Hf₂CoMg in F-43m, #216 was studied in BEEF-vdW, where its enthalpy of formation equals 0.30 eV atom⁻¹.
Within HSE06, MgCd₂Hg₂Se₅ in I-4m2, #119 is found to have an enthalpy of formation of -0.71 eV atom⁻¹.